HSE06 run on wurtzite AlN (P63mc), Be_Al–Ti_Al, charge +1, spin 1/2, about Cs symmetry, nucleus: N with 3 Al at 1.89 Å, with the most spin finished: ¹⁴N HFC principal value Aii (lowest in magnitude) = -13.4 MHz, intermediate-magnitude principal value of the ¹⁴N hyperfine tensor = -13.5 MHz, ¹⁴N HFC tensor principal value of greatest magnitude = 92.7 MHz, core polarisation term of the ¹⁴N isotropic HFCC = -35.1 MHz